First-principles data

DFT-HSE06 predicts that Mg on C's site next to S on C's site in C (space group Fd-3m) (charge -1, spin 1/2, about Cs symmetry, nucleus: Mg with 9 C at 1.80 to 2.34 Å and 1 S at 2.12 Å, part of the defect, 2.12 Å from the atom with the most spin) (remark: this charge is never the stable one; probably depends on the cell's size) has a ²⁵Mg NQCC of 33.0 MHz, an electric field gradient asymmetry parameter of 0.06, a Voronoi spin population of the atom of 0.002 electrons, a spin-up minus spin-down p occupation in the atom's PAW sphere of -0.001 electrons and a d-orbital spin population in the atom's PAW sphere of 0.001 electrons.

DFT-HSE06 gives the complex formed by a Mg-for-Hf substitution and a Ti-for-Hf substitution in ferroelectric orthorhombic HfO<sub>2</sub> (charge -1, spin 1/2, about C1 symmetry, nucleus: Hf with 7 O at 2.03 to 2.27 Å, 2.24 Å from the atom with the most spin) (remark: this charge is never the stable one; the electron may be partly the host's own) a Voronoi spin population of the atom of -0.012 electrons, a spin-up minus spin-down p occupation in the atom's PAW sphere of -0.001 electrons and a d-orbital spin population in the atom's PAW sphere of -0.011 electrons.